DFT results

| Crystal | System | Functional | Remark | Result |
|---|---|---|---|---|
| Si3N4 capped with SiO2 | interstitial Si (charge +2; 6.8 Å into the amorphous Si3N4 from the interface; nearest its centre are Si at 0.0 Å, N at 1.7 Å and N at 1.7 Å) in a stack | PBEsol on HSE06 geometries | atoms' shifts narrowly missed their lab check; one small model of the interface; includes a wider rearrangement of the stack; a bond of the stack has broken | initial-state N 1s binding-energy shift caused by the defect (one atom 1.7 Å from the defect's centre, the lower in value of 2 sorts there) 0.16 eV; initial-state N 1s binding-energy shift caused by the defect (one atom 1.7 Å from the defect's centre, the higher in value of 2 sorts there) 0.93 eV; initial-state N 1s binding-energy shift caused by the defect (one atom 1.8 Å from the defect's centre, the lower in value of 2 sorts there) 0.65 eV; initial-state N 1s binding-energy shift caused by the defect (one atom 1.8 Å from the defect's centre, the higher in value of 2 sorts there) 1.11 eV; initial-state Si 2p binding-energy shift caused by the defect (one atom 2.8 Å from the defect's centre, the lower in value of 2 sorts there) 0.26 eV; initial-state Si 2p binding-energy shift caused by the defect (one atom 2.8 Å from the defect's centre, the higher in value of 2 sorts there) 0.59 eV |
| MIM structure with a monoclinic HfO2(010) dielectric, TiN(001) electrodes and 7.5 × 10¹⁴ cm⁻² of excess O | O on N's site (4.4 Å into the electrode from the electrode's outer plane; nearest its centre are O at 0.0 Å, Ti at 2.1 Å and Ti at 2.1 Å) in a stack | PBEsol on r²SCAN geometries | atoms' shifts narrowly missed their lab check; one small model of the interface | initial-state N 1s binding-energy shift caused by the defect (mean over 4 atoms 3.0 Å from the defect's centre) 0.02 eV |
| Si3N4 on the polar faces of Al0.25Ga0.75N | N vacancy (charge -1; 4.0 Å into the amorphous Si3N4 from the interface at the N face (000-1) of Al0.25Ga0.75N; nearest its centre are Si at 1.3 Å, Si at 2.1 Å and N at 2.3 Å) in a stack | PBEsol on HSE06 geometries | atoms' shifts narrowly missed their lab check; one small model of the interface; a bond of the stack has broken | initial-state N 1s binding-energy shift caused by the defect (one atom 2.8 Å from the defect's centre) -0.35 eV; initial-state N 1s binding-energy shift caused by the defect (one atom 3.0 Å from the defect's centre, the lower in value of 2 sorts there) -0.39 eV; initial-state N 1s binding-energy shift caused by the defect (mean over 2 atoms 3.0 Å from the defect's centre, the higher in value of 2 sorts there) -0.25 eV; initial-state Si 2p binding-energy shift caused by the defect (one atom 3.0 Å from the defect's centre) -1.59 eV; initial-state Si 2p binding-energy shift caused by the defect (one atom 3.1 Å from the defect's centre, the lower in value of 2 sorts there) -0.36 eV; initial-state Si 2p binding-energy shift caused by the defect (one atom 3.1 Å from the defect's centre, the higher in value of 2 sorts there) -0.12 eV |
| amorphous SiO2 between TiN(001) electrodes with 1.7 more O per nm² | O vacancy (1.9 Å into the amorphous SiO2 from the electrode's outer plane; nearest its centre are Si at 1.2 Å, Ti at 1.9 Å and O at 2.4 Å) in a stack | PBEsol on r²SCAN geometries | atoms' shifts narrowly missed their lab check; one small model of the interface | initial-state N 1s binding-energy shift caused by the defect (mean over 2 atoms 2.9 Å from the defect's centre) 0.07 eV; initial-state O 1s binding-energy shift caused by the defect (one atom 3.0 Å from the defect's centre) 0.02 eV; initial-state O 1s binding-energy shift caused by the defect (one atom 3.2 Å from the defect's centre) -0.07 eV; initial-state Ti 2p binding-energy shift caused by the defect (one atom 3.4 Å from the defect's centre) 0.00 eV; initial-state Ti 2p binding-energy shift caused by the defect (one atom 3.5 Å from the defect's centre, the lower in value of 2 sorts there) -0.04 eV; initial-state Ti 2p binding-energy shift caused by the defect (one atom 3.5 Å from the defect's centre, the higher in value of 2 sorts there) 0.02 eV |
| amorphous HfO2 film with TaN(001) top and bottom electrodes and 4.8 × 10¹⁴ cm⁻² of extra oxygen | interstitial H (3.2 Å into the electrode from the electrode's outer plane; nearest its centre are H at 0.0 Å, Ta at 1.7 Å and Ta at 1.8 Å) in a stack | PBEsol on r²SCAN geometries | atoms' shifts narrowly missed their lab check; one small model of the interface; the stack has a lower, rebuilt form | initial-state N 1s binding-energy shift caused by the defect (one atom 3.4 Å from the defect's centre, the higher in value of 2 sorts there) 0.13 eV; initial-state N 1s binding-energy shift caused by the defect (one atom 3.5 Å from the defect's centre, the 3rd highest in value of 3 sorts there) -0.45 eV; initial-state N 1s binding-energy shift caused by the defect (one atom 3.5 Å from the defect's centre, the 2nd highest in value of 3 sorts there) -0.10 eV; initial-state N 1s binding-energy shift caused by the defect (one atom 3.5 Å from the defect's centre, the highest in value of 3 sorts there) 0.08 eV |
| Si3N4 on the polar faces of GaN | N dangling bond (backed by two Si and one Ga) (charge -1; 1.3 Å into the amorphous Si3N4 from the interface at the Ga face (0001) of GaN; nearest its centre are N at 0.0 Å, Si at 1.7 Å and Si at 1.8 Å) in a stack | PBEsol on HSE06 geometries | atoms' shifts narrowly missed their lab check; one small model of the interface | initial-state N 1s binding-energy shift caused by the defect (one atom 3.0 Å from the defect's centre) -0.51 eV; initial-state N 1s binding-energy shift caused by the defect (one atom 3.1 Å from the defect's centre, the lower in value of 2 sorts there) -0.68 eV; initial-state N 1s binding-energy shift caused by the defect (mean over 2 atoms 3.1 Å from the defect's centre, the higher in value of 2 sorts there) -0.47 eV; initial-state N 1s binding-energy shift caused by the defect (one atom 3.2 Å from the defect's centre) -0.44 eV; initial-state Ga 2p binding-energy shift caused by the defect (mean over 2 atoms 3.2 Å from the defect's centre) -0.40 eV; initial-state Si 2p binding-energy shift caused by the defect (one atom 3.5 Å from the defect's centre) -0.50 eV |